[r2SCAN meta-GGA] Nb1 Ru2 Ta1 (space group I4/mmm): B_0 = 260 GPa
[r2SCAN+U] F7 K1 Ti2 (space group I4/mmm): B_0 = 54 GPa